Calculated properties

1. IrNi7Si8 (Cm, #8), at 4 GPa: PBEsol volume 12.0 Å³/atom
2. Ga3AlAs4 (P3m1, #156): GFN1-xTB (tight binding) volume 23.4 Å³/atom
3. In3GaTeSe3 (Pm, #6), -1.5% biaxial strain in the (001) plane: r²SCAN+D3(BJ) volume 29.2 Å³/atom
4. La2PbZrO6 (R-3, #148): PBE+U volume 16.8 Å³/atom
5. Sr2NbTiO6 (P4/mmm, #123), +3% biaxial strain in the (001) plane: r²SCAN volume 13.1 Å³/atom
6. alpha-germanium nitride: r²SCAN volume 12.4 Å³/atom
7. Ga2AlBSb4 (Pm, #6): PBE volume 26.9 Å³/atom
8. HfSnO4 (P2/c, #13): PBEsol volume 12.0 Å³/atom
9. Ca2In3As3 (P4mm, #99): SevenNet-0 (machine-learned potential) volume 24.6 Å³/atom
10. Sn5Ge3 (Cm), +2% uniaxial strain along [010]: PET-OMat-S (machine-learned potential) volume 32.0 Å³/atom
11. Mg4Zn3O7 (R3m, #160): PBEsol volume 9.5 Å³/atom
12. Fe2Co3Pt3 (P4mm), +1% uniaxial strain along [100]: EAM (force field) volume 12.4 Å³/atom